Simulation summary

Au<sub>2</sub>AgAl [No. 123]; DFT-PBEsol; enthalpy of formation -0.27 eV per atom
PdSiS<sub>3</sub> [No. 12]; rev-vdW-DF2; enthalpy of formation -0.62 eV per atom
perovskite RbCuF<sub>3</sub> [No. 140]; DFT-HSE06; enthalpy of formation -2.10 eV per atom
ZrTaAu8 [Cmmm]; DFT-PBEsol (remark: doubtful: it relaxed to a cell whose proportions differ from the given one's by over 8%); enthalpy of formation -0.17 eV per atom